[GFN1-xTB (tight binding)] Cu2ClI (space group R-3m): bulk modulus = 74 GPa
[DFT (PBEsol)] titanium arsenide (TiAs) (space group Fm-3m, cubic): bulk modulus = 128 GPa
[PET-OMat-S (machine-learned potential)] cobalt vanadium silicide (CoVSi2) (space group Pmmm, orthorhombic): bulk modulus = 181 GPa
[DFT (PBEsol)] copper scandium gallium oxide (Cu2ScGaO4) (space group P-3m1, trigonal) (remark: doubtful): bulk modulus = 154 GPa
[DFT (PBE)] beta-CoAl: bulk modulus = 180 GPa [experiment: bulk modulus = 162 GPa (CsCl type)]
[PET-OMAD-S (machine-learned potential)] yttrium gallium nitride (YGa5N6) (space group P2/m, monoclinic): bulk modulus = 192 GPa
[optB86b-vdW] rock-salt InN (space group Fm-3m), on the lattice of ScN: bulk modulus = 292 GPa [experiment: unstrained InN (rocksalt, Fm-3m): bulk modulus = 170 GPa]
[r2SCAN meta-GGA] L10 PdPt (space group P4/mmm, tetragonal): bulk modulus = 232 GPa